DFT results

fcc Ir Σ7 (321)[-111] symmetrical tilt boundary containing W, solute swapped for an Ir atom 2.5 Å from the plane of the boundary, one per 0.83 nm² of boundary area / r2SCAN meta-GGA (remark: this method missed its lab check) / dopant or impurity segregation energy, bulk Ir substitutional site as zero (negative if trapped) 0.32 eV
Zn-Sn co-doped wurtzite GaN with 25% Zn and 25% Sn on the cation sites, zero stress, one Ga₂₄Zn₁₂Sn₁₂N₄₈ special quasirandom structure (SQS) / r²SCAN+rVV10 (remark: the gap is narrow, which makes responses unsure) / (Z*11 + Z*22)/2 of N, mean, with axis 3 along c -2.67 e / Z*33(N), mean, with axis 3 along c -2.83 e
fully NH-covered TiN(111), with NH on the N sites that continue the bulk lattice, adsorbed product of the step N-H* + Ti(OiPr)4 → N-Ti(OiPr)3* + iPrOH, θ = 1.08 nm⁻² / r²SCAN on r²SCAN+rVV10 geometries (remark: an idealized termination; the product may have lower forms) / work function after adsorption 2.44 eV
*CH₃CHCHC(CH₃)O → *CH₃CCHC(CH₃)O + *H on NiAl(100) (Al-terminated) / optB88-vdW//rev-vdW-DF2 (remark: the same calculation in rev-vdW-DF2 missed its lab check) / ETS − EIS, with the adsorbed reactant as initial state 1.20 eV / TS energy vs. gas-phase reactant -2.25 eV
metathesis reaction WOCl₄ + In(CH₃)₃ → WO(CH₃)Cl₃ + In(CH₃)₂Cl in the gas phase / PBE0-D3(BJ)//ωB97X-D3(BJ) (remark: not checked against measurements) / relative enthalpy ΔH of the singlet TS in step 2 of 2 at 298 K (separated reactants as zero) -28.5 kJ mol⁻¹
diamond cubic Si, Gd_Si, charge state +1, Gd relaxed off-center / r²SCAN + T-matrix (remark: not checked against measurements) / f_res,min from the phonon scattering phase shifts, sharp or broad resonance 1.3 THz
Co(CH₂CHCH₂)(CO)₃* dissociation to Co(CH₂CHCH₂)(CO)₂* and CO* on Co–Si-terminated CoSi(100) with an adlayer of 20.5 Co atoms nm⁻², surface cell area 1.56 nm² / harmonic transition-state theory on rev-vdW-DF2 (remark: this method missed its lab check on clean surfaces' barriers; the barrier may be far too high, as the top wasn't joined to the reactant; no saddle, as the path falls straight to the products; may be too fast, as any rise to the separated fragments isn't counted) / log10 of the reactive sticking probability at 300 °C 0.0
m-HfO₂, nearest-neighbor C_O–Ca_Hf pair, charge-state-specific ground-state geometry / r2SCAN meta-GGA (remark: not checked against measurements) / relaxation volume ΔV_rel of the 0 charge state 11.3 Å³
reaction Ru(Me-amd)2(CO)2* + O* → Ru(Me-amd)2(CO)* + CO2* on Ru(0001) precovered with 7.5 O per nm², 1.59 nm² cell, Me-amd: N,N'-dimethylacetamidinate / rev-vdW-DF2 (remark: this method missed its lab check on clean surfaces' barriers; the barrier may be far too high, as the path may not begin at the reactant's lowest pose; the barrier may be too low, as DFT didn't follow the whole path; DFT didn't follow the whole path) / ETS − EIS, with the reactants adsorbed separately as the initial state 1.89 eV
amorphous indium zinc oxide with an atomic In:Zn ratio of 5:1, H atom (neighbours In at 1.87 Å (which has 4 O), In at 1.99 Å (5 O); nearest O at 2.69 and 2.72 Å) at interstitial H (charge -1; as H on metal; nearest metals In at 1.9 Å, In at 2.0 Å, Zn at 2.7 Å, In at 3.2 Å and In at 3.4 Å) / r2SCAN meta-GGA (remark: such values missed their lab check, which had only other elements; a learned potential made the glass; usually not the lowest form at this charge) / ²H quadrupolar coupling constant (C_Q) 0.034 MHz / electric field gradient asymmetry parameter 0.77
the reaction Zr(CH3O)(MeCp)(CH3)* → Zr(CH3O)(CH3)* + (MeCp)* on Si-terminated ZrSi2(021) (axes c < a < b) / harmonic transition-state theory on RPBE//rev-vdW-DF2 / log10 of the forward rate constant in s⁻¹ at 200 °C -1.9 / log10 of the forward rate constant in s⁻¹ at 300 °C 1.2 / log10 of the forward rate constant in s⁻¹ at 400 °C 3.4 / log10 kb (s⁻¹ per site, unit coverages) at 300 °C 4.2
wurtzite ZnO [P63mc], N on O's site next to a vacancy of Zn, net spin 1 μB at charge 0 and 2 μB at charge -1, in a metastable form at charge 0 / HISS (remark: one charge is never the lowest (negative U); may be a broken-symmetry spin state) / configuration coordinate displacement ΔQ for the 0/-1 transition 2.76 amu^½ Å / largest atomic displacement between the 0 and -1 charge states 0.18 Å